{"formula": "orthorhombic Ti3Ga5", "sg": "Pmmm", "case": "Ta_Ti defect (next to 8 Ga and 4 Ti), 1-in-12 replacement", "xc": "r2SCAN", "D(E) averaged from about 0.4 eV below to about 0.4 eV above EF [states/eV per atom]": 0.436}